## w-aluminum nitride, defect pair of B incorporated on the Al sublattice and B incorporated on the Al sublattice, charge +1, spin 1/2, about C1 symmetry, nucleus: N with 1 B at 1.66 Å and 3 Al at 1.93 to 1.95 Å, 2.49 Å from the atom with the most spin
r²SCAN on HSE06 geometries results
¹⁴N quadrupole coupling constant e²qQ/h: 1.58 MHz
integrated spin magnetization in the atom's Voronoi volume: 0.092 electrons

## β-Si3N4 (P63/m), Hg on Si's site, charge -1, spin 1/2, about Cs symmetry, nucleus: N with 2 Si at 1.66 Å and 1 Hg at 2.07 Å, 3.19 Å from the atom with the most spin
r²SCAN on HSE06 geometries results
¹⁴N quadrupole coupling constant e²qQ/h: -2.16 MHz
integrated spin magnetization in the atom's Voronoi volume: 0.102 electrons

## wurtzite gallium nitride (P63mc), Pt incorporated on the Ga sublattice, charge -1, spin 1, about C3v symmetry, nucleus: N with 3 Ga at 1.90 Å and 1 Pt at 2.09 Å, 2.09 Å from the atom with the most spin
r²SCAN on HSE06 geometries results
¹⁴N quadrupole coupling constant e²qQ/h: -0.46 MHz
integrated spin magnetization in the atom's Voronoi volume: 0.072 electrons

## zinc-blende boron nitride, Cu incorporated on the B sublattice, charge 0, spin 1, about C2v symmetry, nucleus: N with 4 B at 1.55 to 1.57 Å, 3.98 Å from the atom with the most spin, mean of 2 alike
r²SCAN on HSE06 geometries results
¹⁴N quadrupole coupling constant e²qQ/h: -0.12 MHz
integrated spin magnetization in the atom's Voronoi volume: 0.029 electrons

## Si2N2O (disilicon dinitride oxide) (Cmc21), Ni incorporated on the Si sublattice, charge -2, spin 1, about C1 symmetry, nucleus: N with 2 Si at 1.65 Å and 1 Ni at 1.95 Å, 1.95 Å from the atom with the most spin, mean of 2 alike
r²SCAN on HSE06 geometries results
¹⁴N quadrupole coupling constant e²qQ/h: -1.42 MHz
integrated spin magnetization in the atom's Voronoi volume: 0.073 electrons